Calculated properties

Task: estimate the HSE06 result for W on the Ta site (W_Ta) in tetragonal ZnNiRhTa in I-4m2, tetragonal (substitution level 1/8).
Answer: substitution energy E_sub 1.86 eV

Q: What does HSE06 give for a film with its surfaces parallel to the (100) planes of CoBaSi2 (~10 Å thick, indexed on the ordered crystal's axes, outermost Ba replaced by Ca)?
A: The calculated bandgap energy is 0.00 eV.

Q: What does HSE06 give for Ti on the Sc site (Ti_Sc) in orthorhombic Bi2Co2TaSc in Pmn21, orthorhombic (substitution level 1/4)?
A: The calculated widest band gap in the vicinity of the Fermi level is 1.038 eV and the calculated E_LUMO − E_HOMO is 0.000 eV.

Q: What does PET-OMat-S (machine-learned potential) give for the (010) surface of Co2Hf3Ge4 in C2/m (4.0 Å film)?
A: The E_surf is 1.39 J/m².

Q: What does MACE-MPA-0 (machine-learned potential) give for HfTiRu in Cmcm?
A: The incompressibility is 157 GPa.

Q: What does LDA give for a neutral Ag-on-Sn antisite (site 2 of 2) in AgSn2Sb3 in Cc (36-atom cell)?
A: The electronic density of states near the Fermi level (within about 0.4 eV) is 0.280 states/eV per atom.

Q: What does PBEsol give for a (111)-oriented AuCu3-type Tl3Y surface in Pm-3m, cubic (5.4 Å thick film)?
A: The E_surf is 0.72 J/m².

Task: estimate the r²SCAN-L result for cubic NiNb3 in Pm-3n, cubic.
Answer: electronic density of states near the Fermi level (within about 0.4 eV) 1.151 states/eV per atom

Task: estimate the WC result for a neutral Ca vacancy (V_Ca) in hexagonal Al3ZnCa3Ge2 in P-62m, hexagonal (27 atoms per supercell).
Answer: electronic density of states near the Fermi level (within about 0.4 eV) 0.283 states/eV per atom

Task: estimate the LDA result for a neutral Cu interstitial in In3As2Sb in P-3m1 (24-atom cell).
Answer: electronic density of states near the Fermi level (within about 0.4 eV) 0.440 states/eV per atom

Q: What does rev-vdW-DF2 give for rhombohedral BiSb2Te4 in R-3m, rhombohedral (remark: doubtful)?
A: The electronic density of states near the Fermi level (within about 0.4 eV) is 0.470 states/eV per atom.

Task: estimate the r²SCAN+SOC result for a neutral Rh vacancy (V_Rh) (10-fold site) in tetragonal In7Rh5 in I4mm, tetragonal (36 atoms per supercell).
Answer: electronic density of states near the Fermi level (within about 0.4 eV) 0.535 states/eV per atom